Calculated properties

Within DFT-HSE06, the Mg-S pair (Mg<sub>Hf</sub>–S<sub>O</sub>) in monoclinic HfO<sub>2</sub> (P2<sub>1</sub>/c) (charge +1, spin 1/2, on the O site with 3 Hf at a mean 2.08 Å, about C1 symmetry, nucleus: O with 3 Hf at 2.06 to 2.16 Å, 2.57 Å from the atom with the most spin) (remark: this charge is never the stable one) is found to have an a<sub>iso</sub>(¹⁷O) of -27.2 MHz, an anisotropic ¹⁷O hyperfine coupling constant b (A∥ = a + 2b) of -14.4 MHz, a ¹⁷O quadrupolar coupling constant C<sub>Q</sub> of 1.23 MHz, an electric field gradient asymmetry parameter of 0.57, a net unpaired spin inside the atomic Voronoi polyhedron of 0.088 electrons and a s-orbital spin population in the atom's PAW sphere of 0.004 electrons. CH<sub>3</sub>CH(CH<sub>3</sub>)CH<sub>3</sub> on η2-CuAl(001), Al/Cu termination, axes chosen so that b < c < a was studied in detailed balance with unit sticking on r2SCAN+rVV10//rev-vdW-DF2 (remark: the same calculation in rev-vdW-DF2 missed its lab check on binding energies), where its log10 of the desorption rate constant in s⁻¹ at 200 °C equals 11.2, its log10 of the desorption rate constant in s⁻¹ at 300 °C equals 11.8 and its log10 of the desorption rate constant in s⁻¹ at 400 °C equals 12.2. The ligand transfer F* + SiCl2(CH3)2 → Cl* + SiFCl(CH3)2, which hands Cl to a top Ga atom (originally bonded to 3 F and 2 O) on surface-fluorinated β-Ga<sub>2</sub>O<sub>3</sub>(010), 11.6 F nm⁻² (surface unit cell of 1.37 nm²) was studied in rev-vdW-DF2//r2SCAN+rVV10 (remark: r2SCAN+rVV10 missed its lab check on barriers; the surface is metastable, as it has a lower form), where its activation barrier relative to the adsorbed state equals 0.20 eV, its E<sub>TS</sub> − E<sub>separated</sub> reactants equals -0.55 eV and its reverse activation energy from the adsorbed products equals 0.43 eV. Sn on C's site next to a vacancy of C in C (Fd-3m) (charge +1, spin 1/2, about C2h symmetry, nucleus: C with 4 C at 1.52 to 1.55 Å, 2.41 Å from the atom with the most spin, mean of 4 alike) was studied in DFT-HSE06, where its smallest-magnitude principal value of the ¹³C hyperfine tensor equals 6.68 MHz, its ¹³C hyperfine principal value A<sub>2</sub> (intermediate in magnitude) equals 6.74 MHz, its ¹³C hyperfine principal value A<sub>zz</sub> (largest in magnitude) equals 14.1 MHz and its core-polarization contribution to the ¹³C isotropic hyperfine coupling constant equals -2.37 MHz.